Q: What does DD-RSH-CAM give for interstitial P in Zn2SnO4 [P4122] (remark: this charge state isn't settled)?
A: The minimum P–O interatomic distance in charge state +5 is 1.52 Å, the minimum P–O interatomic distance in charge state +3 is 1.56 Å and the minimum P–O interatomic distance in charge state +1 is 1.57 Å.

Task: estimate the DD-RSH-CAM result for a P-on-O substitution in rutile GeO$_2$.
Answer: minimum P–O interatomic distance in charge state +7 1.52 Å and phosphorus displacement from the lattice site in the +7 charge state 1.68 Å